Q: What does r2SCAN+rVV10 give for monoclinic (P21/c) ZrO2 with N on 1.56% of the anion sites and H on 1.56% of the anion sites (stress-free, Zr32O62NH cell)?
A: The ECN(N) is 4.0 and the average first-shell bond length of N is 2.151 Å.

Task: estimate the r2SCAN+rVV10 result for co-substituted layered hexagonal Al0.67Sc0.33N (no buckling allowed) with Zn at a cation fraction of 4.17% and O at an anion fraction of 4.17% (stress-free, one quasi-random Al30Sc16Zn2N46O2 cell).
Answer: ECN(N) 4.5, average first-shell bond length of N 2.011 Å, ECN(O) 4.4 and average first-shell bond length of O 2.091 Å

Task: estimate the r2SCAN+rVV10 result for Be/Zr co-substituted GaN in the layered hexagonal phase, kept flat, with cation-site fractions of 4.17% and 4.17%, respectively (stress-free, one quasi-random Ga44Be2Zr2N48 cell).
Answer: ECN(N) 3.4 and average first-shell bond length of N 1.927 Å

Task: estimate the r2SCAN+rVV10 result for zinc blende GaN with Zn on 37.5% of the cation sites and Mo on 12.5% of the cation sites (stress-free, one quasi-random Ga24Zn18Mo6N48 cell).
Answer: ECN(N) 3.7 and average first-shell bond length of N 1.951 Å